Crystal	Case	Theory	Mean Bader charge of Hf [e]	Mean Bader charge of Zr [e]	Mean Bader charge of O [e]
antipolar orthorhombic (Pbca) Hf0.5Zr0.5O2	clamped to the polar phase's (001) plane at -3% biaxial strain, in its own lowest orientation, one quasi-random Hf16Zr16O64 cell	r2SCAN+rVV10	2.73	2.69	-1.35